{"formula": "CsLuInF₇", "sg": "Amm2", "xc": "SevenNet-0 (machine-learned potential)", "average volume per atom [Å³ per atom]": 16.8}
{"formula": "SnGe₅", "sg": "P3m1", "case": "pressurized to 1.5 GPa", "xc": "DFT (LDA)", "DOS within ~0.2 eV of E_F [states/eV per atom]": 0.054}
{"formula": "HfZnBi", "sg": "I4/mmm", "xc": "DFT-HSE06", "DOS within ~0.2 eV of E_F [states/eV per atom]": 0.377}
{"formula": "Ca₃Mg₃Ag₅Au", "sg": "Cm", "xc": "DFT-HSE06", "average volume per atom [Å³ per atom]": 23.4}
{"formula": "ordered Mg₀.₅Zn₀.₅O", "sg": "I4₁/amd", "xc": "DFT-PBEsol", "average volume per atom [Å³ per atom]": 9.5}
{"formula": "Y₂TiNbGe₂", "sg": "P4̄m2", "xc": "DFT-PBEsol", "average volume per atom [Å³ per atom]": 20.4}
{"formula": "Cs₂TlGaSe₆", "sg": "Cm", "xc": "PET-OMat-S (machine-learned potential)", "polycrystalline shear modulus in the Voigt-Reuss-Hill approximation [GPa]": 4.32, "isotropic Young's modulus in the Voigt–Reuss–Hill (VRH) scheme [GPa]": 11.69, "polycrystalline Poisson's ratio ν (Hill average)": 0.351, "isotropic aggregate V_P [km/s]": 2.023, "aggregate shear-wave velocity V_S [km/s]": 0.969, "elastic Debye temperature θ_D [K]": 97.75}
{"formula": "ordered PbS₀.₂₅Se₀.₅Te₀.₂₅", "sg": "P4/mmm", "case": "biaxially strained by +0.5% in the (001) plane", "xc": "DFT (LDA)", "average volume per atom [Å³ per atom]": 28.0}
{"formula": "MgZn3S2Se2", "sg": "P3m1", "case": "on the lattice of CdZn3S2Se2", "xc": "HSEsol", "calculated smallest direct gap [eV]": 2.487}
{"formula": "WRu₂Ga", "sg": "Fm3̄m", "xc": "DFT-HSE06", "DOS within ~0.2 eV of E_F [states/eV per atom]": 1.115, "mean carrier speed at the Fermi energy [10⁵ m/s]": 2.629}
{"formula": "SrGe2Br5Cl", "sg": "Cm", "xc": "DFT-r2SCAN", "directionally averaged hole effective mass (harmonic mean) [m₀]": 1.681}
{"formula": "Al2PSb", "sg": "Pmc21", "case": "+1.2% uniaxial strain along [001]", "xc": "DFT (LDA)", "calculated smallest direct gap [eV]": 0.762}